PBE0-D3(BJ)/SMD//B3LYP-D4 predicts that the aqueous reaction of H3PO4 with SiF3–NHSiH3 (a molecular model of silicon nitride) to cleave the Si–N linkage (without additional explicit water molecules, etchant 1 mol L⁻¹, associative route) (remark: this method missed its lab check; the change with temperature is unreliable; ωB97M-V's Si-N barriers are far below those from measured etch rates) has a log10 of the Eyring rate per bond in s⁻¹ (80 °C, 1 mol/L of etchant) of 7.1 and a log10 of the Eyring rate per bond in s⁻¹ (160 °C, 1 mol/L of etchant) of 6.7.
DLPNO-CCSD(T)/CBS//B3LYP-D4 plus ωB97M-V/SMD solvation predicts that the Si–Si bond-breaking reaction of NH4⁺/F⁻ with SiH(OH)2-SiH3, a cluster model for silicon, in water (with 3 extra water molecules treated explicitly, 1 mol L⁻¹ preassembled etchant, via an associative pathway) (remark: this method missed its lab check; the change with temperature is unreliable) has a log10 of the Eyring rate per bond in s⁻¹ (80 °C, 1 mol/L of preassociated etchant) of 3.4.
r2SCAN-D4/SMD//B3LYP-D4 gives the MoO2(OH)-NHMoO2OH + H3PO4 reaction in water (Mo–N cleavage, cluster model of an oxidized Mo nitride surface) (explicit solvation by 3 further H2O, 1 mol dm⁻³ etchant, mechanism in which the metal first coordinates the new ligand) (remark: this method missed its lab check; the change with temperature is unreliable; rough, as its top isn't a saddle; the metal has fewer neighbors than in many solids, so may react far more easily than its film; the metal may hold too few waters; ωB97M-V's barriers on metals are below measured ones; forms with a further bridge, which can be much lower, were left out) a log10 of the Eyring rate per bond in s⁻¹ (80 °C, 1 mol/L of etchant) of 10.0 and a log10 of the Eyring rate per bond in s⁻¹ (160 °C, 1 mol/L of etchant) of 10.0.
ωB97M-V/C-PCM//B3LYP-D4 gives the reaction of H3PO4 with Ti(OH)3–OTi(OH)3 (model compound for TiO2) that cleaves the Ti–O linkage in aqueous solution (explicit solvation by 4 further H2O, 1 mol dm⁻³ etchant, mechanism in which the metal first coordinates the new ligand) (remark: this method missed its lab check; the change with temperature is unreliable; a lower path may exist; the metal has fewer neighbors than in many solids, so may react far more easily than its film; the metal may hold too few waters; ωB97M-V's barriers on metals are below measured ones; forms with a further bridge, which can be much lower, were left out) a log10 of the Eyring rate per bond in s⁻¹ (80 °C, 1 mol/L of etchant) of 5.7 and a log10 of the Eyring rate per bond in s⁻¹ (160 °C, 1 mol/L of etchant) of 7.1.
LC-ωPBE-D3(BJ)/SMD//B3LYP-D4 predicts that the cleavage of the Ge–Ge bond in the Ge cluster model Ge(GeH3)(OH)2-GeH3 by aqueous HF2⁻ (2 additional explicit water molecules, 1 M etchant, direct pathway without adduct formation) (remark: this method missed its lab check; the change with temperature is unreliable; ωB97M-V's barriers for Ge and SiGe are far above those from measured etch rates) has a log10 of the Eyring rate per bond in s⁻¹ (80 °C, 1 mol/L of etchant) of -8.7.
r2SCAN-D4/SMD//B3LYP-D4 gives acid hydrolysis of the In–As bond in the InAs cluster model In(OH)2(H2O)-AsH2 by aqueous H3O⁺ (with 2 extra water molecules treated explicitly, 1 mol L⁻¹ etchant, via hydrolysis) (remark: this method missed its lab check; the change with temperature is unreliable; the metal has fewer neighbors than in many solids, so may react far more easily than its film; the metal may hold too few waters; ωB97M-V's barriers on metals are below measured ones) a log10 of the Eyring rate per bond in s⁻¹ (80 °C, 1 mol/L of etchant) of -0.7 and a log10 of the Eyring rate per bond in s⁻¹ (160 °C, 1 mol/L of etchant) of 1.6.
r2SCAN-D4/SMD//B3LYP-D4 predicts that the aqueous cleavage of the Ti-O bond of Ti(OSiH3)2(OH)-OSiH3 (a cluster model of a silicate of Ti) by OH⁻ (3 further explicit waters, etchant at 1 mol/L, hydrolysis) (remark: this method missed its lab check; the change with temperature is unreliable; the metal has fewer neighbors than in many solids, so may react far more easily than its film; the metal may hold too few waters; ωB97M-V's barriers on metals are below measured ones; forms with a further bridge, which can be much lower, were left out) has a log10 of the Eyring rate per bond in s⁻¹ (80 °C, 1 mol/L of etchant) of 8.6.
PBE0-D3(BJ)/SMD//B3LYP-D4 gives F⁻-induced scission of the Si-Cl bond of the halogen-etched Si model cluster Si(SiH3)3-Cl in water (microsolvated with 1 extra H2O, 1 mol·L⁻¹ etchant, associative (via adduct)) (remark: this method missed its lab check; the change with temperature is unreliable; rough, as its top isn't a saddle; with so few waters the barrier may be far off) a log10 of the Eyring rate per bond in s⁻¹ (80 °C, 1 mol/L of etchant) of 7.6.